Simulation summary

NbMo4Si (Amm2), -1% uniaxial strain along [001] by PBEsol → minimum optical phonon frequency ω_min at the Γ point (imaginary modes negative) 104.2 cm-1
orthorhombic Sn2OFBr (Cmme), +3.6% [010]/[001] shear strain by PBEsol → E_strain 1.208 meV per atom, shearing stress 0.582 GPa
tetragonal Ba2ScO3Cl (P4/nmm) by MACE-MPA-0 (machine-learned potential) → Voigt–Reuss–Hill shear modulus 34.38 GPa, VRH-averaged elastic modulus E 87.20 GPa, elastic stiffness coefficient c11 115.3 GPa, elastic stiffness coefficient c12 57.61 GPa, elastic stiffness coefficient c13 36.51 GPa, elastic stiffness coefficient c33 85.66 GPa
orthorhombic Al4CS4 (Cmc21) by GW (G0W0 from r2SCAN) → theoretical band gap E_g 4.0 eV
tetragonal MgIn2Te4 (magnesium indium telluride) (P-42m) by rSCAN (remark: doubtful: it includes the strain energy of another functional's geometry) → formation enthalpy -0.6 eV atom⁻¹
orthorhombic MoPt2 (Immm), -3% [010] uniaxial strain by optB88-vdW → theoretical band gap E_g 0.0 eV
orthorhombic LaO2 (Amm2) by HSE06 → theoretical band gap E_g 4.1 eV
rhombohedral Hf2CSn (R3m) by MACE-MPA-0 (machine-learned potential) → formation enthalpy -0.8 eV atom⁻¹